Computed values

Compound  Space group  System  Method  Average DOS within approximately ±0.2 eV of the Fermi level [states/eV per atom]
TaNbCo6  P-6m2  -1.2% uniaxial strain along [0001]  PW91  0.913